Simulation summary

crystal  space group  method  calculated bandgap [eV]
Ag10AuPt  Cm  vdW-DF  0.00